- ordered Ga0.2Al0.8As (Cm): GGA-PBEsol calculated widest gap near the Fermi level 1.083 eV, calculated gap between filled and empty levels 1.083 eV
- ordered LiTa0.5Nb0.5O3 (R3), Zr_Ta, on 1 of 4 sublattice sites: WC calculated widest gap near the Fermi level 3.306 eV, calculated gap between filled and empty levels 0.000 eV
- Al2InP2As (P3m1), neutral V_Al (next to 1 As and 3 P), supercell of 24 atoms: r2SCANh (remark: doubtful: the moment doesn't fit the electron count, so bands are partly filled on this k-mesh) calculated widest gap near the Fermi level 1.158 eV, calculated gap between filled and empty levels 0.000 eV, net spin moment of the cell 1.5 μB, largest spin moment on one atom 0.242 μB
- ordered PbZr0.5Ti0.5O3 (I4mm), N_O (next to 1 Zr), on 1 of 18 sublattice sites: B3LYP calculated widest gap near the Fermi level 1.494 eV, calculated gap between filled and empty levels 0.000 eV, net spin moment of the cell 1 μB, largest spin moment on one atom 0.643 μB
- α-aluminum sulfide (P61): HSE06@PBE calculated widest gap near the Fermi level 4.107 eV, calculated gap between filled and empty levels 4.107 eV; vs measured: band gap = 4.1 eV
- monoclinic cesium hydrogen sulfate, P_O (site 3 of 4), on 1 of 16 sublattice sites: HSE06@PBE calculated widest gap near the Fermi level 2.780 eV, calculated gap between filled and empty levels 1.740 eV, net spin moment of the cell 1 μB, largest spin moment on one atom 0.302 μB
- ordered W0.25Mo0.75S1.5Se0.5 (P3m1), neutral W_Mo (site 2 of 3), supercell of 36 atoms: PBE0@PBE calculated widest gap near the Fermi level 1.613 eV, calculated gap between filled and empty levels 1.613 eV
- ordered Sn0.5Ge1.5SiN4 (Pm): PBEsol0 calculated widest gap near the Fermi level 4.592 eV, calculated gap between filled and empty levels 4.592 eV